| compound | space group | functional | result |
|---|---|---|---|
| monoclinic CaCo₂Cu₄O₁₄Sr₄Y | C2/m | r2SCAN+U | cobalt site moment 2.62 Bohr magnetons |
| trigonal CrLaO₆W | P3̄1c | r2SCAN+U | chromium site moment 2.43 Bohr magnetons; tungsten site moment 0.03 Bohr magnetons |
| tetragonal AlSn₂Y₅ | I4/mcm | r²SCAN | aluminum site moment 0.05 Bohr magnetons |
| monoclinic Cl₈CsFe₂Zn | C2/m | r2SCAN+U+rVV10 | iron site moment 3.71 Bohr magnetons |
| tetragonal Mg₃Sc₂Zr | P4/mmm | r²SCAN | scandium site moment 0.10 Bohr magnetons; zirconium site moment -0.07 Bohr magnetons |
| monoclinic CrCsSe₃Zn | P2₁/m | r2SCAN+rVV10 | chromium site moment 2.95 Bohr magnetons |
| monoclinic AcCeNa₂S₄ | P2/m | r2SCAN+rVV10 | cerium site moment 1.00 Bohr magnetons |
| Co2Ni5Pd | Pbam | r²SCAN | cobalt site moment 2.11 Bohr magnetons; palladium site moment 0.28 Bohr magnetons |
| hexagonal Co₃GeSc₂ | P6₃/mmc | r²SCAN | scandium site moment -0.33 Bohr magnetons; cobalt site moment 1.64 Bohr magnetons |
| tetragonal Hf₄N₄V | I4/m | r²SCAN | hafnium site moment -0.04 Bohr magnetons; vanadium site moment 1.33 Bohr magnetons |
| trigonal Ba₃Ir₂O₉Sr | P3̄m1 | r²SCAN | iridium site moment 0.82 Bohr magnetons |
| monoclinic Ir₂NiZn | C2/m | r²SCAN | nickel site moment 0.78 Bohr magnetons; iridium site moment 0.27 Bohr magnetons |
| cubic CaO₁₂Pd₃Rh₄ | Im3̄ | r²SCAN | palladium site moment 0.05 Bohr magnetons; rhodium site moment 0.23 Bohr magnetons; oxygen site moment 0.06 Bohr magnetons |
| tetragonal As₄MnNi₃Sr₂ | P4̄m2 | r²SCAN | manganese site moment 3.85 Bohr magnetons |
| Ni13Pt2 | P-1 | r²SCAN | platinum site moment 0.36 Bohr magnetons |
| Tl3Cu2CrF9 | C2/m | r2SCAN+U | copper site moment 0.42 Bohr magnetons; chromium site moment 2.41 Bohr magnetons |
| trigonal Cl₆KNpSr | P3̄1c | r2SCAN+U | neptunium site moment 3.70 Bohr magnetons |
| monoclinic Eu₂O₆TaYb | C2/m | r²SCAN | europium site moment 6.58 Bohr magnetons; ytterbium site moment -0.59 Bohr magnetons |
| triclinic F₆FeNa₂Sn | P1 | r2SCAN+U | iron site moment 3.47 Bohr magnetons |
| Eu(HF)(BF4)2F | P21/m | r²SCAN | europium site moment 5.86 Bohr magnetons |
| rhombohedral Br₆K₂RbV | R3 | r2SCAN+U+rVV10 | vanadium site moment 1.86 Bohr magnetons |
| trigonal BaBr₆HgPa | P3̄1c | r2SCAN+rVV10 | protactinium site moment 0.97 Bohr magnetons |
| hexagonal K₆NbP₄ | P6₃mc | r2SCAN+rVV10 | niobium site moment -0.09 Bohr magnetons |
| orthorhombic FePd₄Pt₃ | Pmmn | r²SCAN | iron site moment 3.53 Bohr magnetons |